Simulation summary

formula, space group, case, functional, remark, result
cubic BaSnO3, Pm-3m, "Ga substituting for Sn, 1 in 8", PBEsol, doubtful, net spin magnetic moment per cell 0.289 Bohr magnetons; largest on-site spin moment 0.026 Bohr magnetons
Mg3 Pt12 Sc1, "P4/mmm, #123", "Mg_Pt[0] (site 5 of 5), 32-atom cell, from the pure elements", HSE06, doubtful: it includes the strain energy of another functional's geometry, E_f -1.24 eV
In6GaBi2, C2/m, "(110) surface, 9.3 Å film", PBEsol, -, "near-Fermi-level density of states (DOS, window half-width ≈ 0.2 eV) 0.451 states/eV per atom"
C1 Hf2 Se1, "R3m, #160", "Sn_Hf (site 1 of 2), 1 in 14", r²SCAN, -, substitutional energy 5.26 eV